Computed values

- 4H-SiC (space group P63mc), F_C-Mg_Si complex, most favourable atomic arrangement for each defect charge: HSE06 hybrid DFT (remark: not checked against measurements) formation energy change ΔE_form at the VBM for defect charge +1 and a -1.5% hydrostatic change in cell volume 196 meV, formation energy change ΔE_form at the VBM for defect charge +1 and a +1.5% hydrostatic change in cell volume -200 meV, strain-induced shift in formation energy under -2% in-plane biaxial strain on (001), q = +1, E_F = E_VBM 494 meV, strain-induced shift in formation energy under +2% in-plane biaxial strain on (001), q = +1, E_F = E_VBM -407 meV, formation energy at -1% strain under [100] uniaxial stress relative to the unstrained crystal, charge state +1, energetically most favourable orientation, Fermi level at the valence band maximum 136 meV, formation energy at +1% strain under [100] uniaxial stress relative to the unstrained crystal, charge state +1, energetically most favourable orientation, Fermi level at the valence band maximum -96 meV
- bixbyite In2O3 (space group Ia-3), Ga_In-O_i complex, most favourable atomic arrangement for each defect charge: HSE06 hybrid DFT (remark: not checked against measurements) formation energy change ΔE_form at the VBM for defect charge +2 and a -1.5% hydrostatic change in cell volume 108 meV, formation energy change ΔE_form at the VBM for defect charge +2 and a +1.5% hydrostatic change in cell volume -110 meV, formation energy relative to the unstrained crystal at -2% biaxial strain in the (001) plane, most stable orientation, defect charge +2, Fermi energy at the valence band edge -57 meV, formation energy relative to the unstrained crystal at +2% biaxial strain in the (001) plane, most stable orientation, defect charge +2, Fermi energy at the valence band edge -228 meV, formation energy at -1% strain under [110] uniaxial stress relative to the unstrained crystal, charge state +2, energetically most favourable orientation, Fermi level at the valence band maximum -32 meV, formation energy at +1% strain under [110] uniaxial stress relative to the unstrained crystal, charge state +2, energetically most favourable orientation, Fermi level at the valence band maximum -64 meV
- sapphire (Al2O3), Te_O center, most favourable atomic arrangement for each defect charge: HSE06 hybrid DFT (remark: not checked against measurements) change in defect formation energy at -1.5% volumetric strain under hydrostatic deformation, charge state 0 684 meV, change in defect formation energy at +1.5% volumetric strain under hydrostatic deformation, charge state 0 -674 meV, formation energy at -2% (001) biaxial strain relative to the unstrained crystal, q = 0 1453 meV, formation energy at +2% (001) biaxial strain relative to the unstrained crystal, q = 0 -1440 meV, ΔE_form (-1% strain, uniaxial stress ∥ [100], q = 0, most stable orientation) 241 meV, ΔE_form (+1% strain, uniaxial stress ∥ [100], q = 0, most stable orientation) -277 meV
- zinc-blende GaP, Ga_P center, most favourable atomic arrangement for each defect charge: HSE06 hybrid DFT (remark: the spin is unsure; not checked against measurements) change in defect formation energy at -1.5% volumetric strain under hydrostatic deformation, charge state 0 74 meV, change in defect formation energy at +1.5% volumetric strain under hydrostatic deformation, charge state 0 -75 meV, strain-induced change in formation energy of the defect in charge state 0, most favourable orientation, (001) biaxial strain of -2% -25 meV, strain-induced change in formation energy of the defect in charge state 0, most favourable orientation, (001) biaxial strain of +2% -176 meV, ΔE_form (-1% strain, uniaxial stress ∥ [110], q = 0, most stable orientation) 7 meV, ΔE_form (+1% strain, uniaxial stress ∥ [110], q = 0, most stable orientation) -71 meV